Computed values

formula, symmetry, system, theory, remark, result
WLaSbO6, P2_12_12_1, -, PBEsol, -, bulk modulus 53 GPa
GeSi2O6, Pnma, "(100) surface, against: GaAs", r2SCAN, -, semilocal ionisation energy 8.88 eV; semilocal electron affinity 4.18 eV
Zn2Mg5O7, C2/m, -, HSE06, -, calculated band gap 5.08 eV
CuPd(HCO3)(NO3)3, P2_1, (101) facet, r²SCAN+U+rVV10, perhaps lowered by a distortion, surface energy 0.41 J/m2